First-principles data

According to RPBE//rev-vdW-DF2, WF<sub>4</sub>/t-WSi<sub>2</sub>(112) (Si-terminated) (remark: the same calculation in rev-vdW-DF2 missed its lab check on binding energies; some starts fell apart, so it may be short-lived) has a ΔG<sub>ads</sub> (harmonic approximation, 200 °C, 10 Pa) of -0.43 eV, a ΔG<sub>ads</sub> (harmonic approximation, 300 °C, 10 Pa) of -0.17 eV and a ΔG<sub>ads</sub> (harmonic approximation, 400 °C, 10 Pa) of 0.09 eV.
According to rev-vdW-DF2, CH<sub>3</sub>C(CH<sub>3</sub>)NH(ads) on TaSi<sub>2</sub>(10-12) with Si termination (remark: this method missed its lab check on binding energies) has a ΔG<sub>ads</sub> (harmonic approximation, 200 °C, 10 Pa) of -0.30 eV, a ΔG<sub>ads</sub> (harmonic approximation, 300 °C, 10 Pa) of -0.01 eV and a ΔG<sub>ads</sub> (harmonic approximation, 400 °C, 10 Pa) of 0.29 eV.
At the optB88-vdW//rev-vdW-DF2 level, Al(C2H5)2F adsorbed on Al/Ni-terminated NiAl(110) (remark: the same calculation in rev-vdW-DF2 missed its lab check on binding energies) shows a ΔG<sub>ads</sub> (harmonic approximation, 200 °C, 10 Pa) of -0.20 eV, a ΔG<sub>ads</sub> (harmonic approximation, 300 °C, 10 Pa) of 0.08 eV and a ΔG<sub>ads</sub> (harmonic approximation, 400 °C, 10 Pa) of 0.35 eV.
According to rev-vdW-DF2, dmbd adsorbed on Ru(10-15) (dmbd: 2,3-dimethylbutadiene) (remark: this method missed its lab check on binding energies) has a ΔG<sub>ads</sub> (harmonic approximation, 200 °C, 10 Pa) of -1.83 eV, a ΔG<sub>ads</sub> (harmonic approximation, 300 °C, 10 Pa) of -1.55 eV and a ΔG<sub>ads</sub> (harmonic approximation, 400 °C, 10 Pa) of -1.27 eV.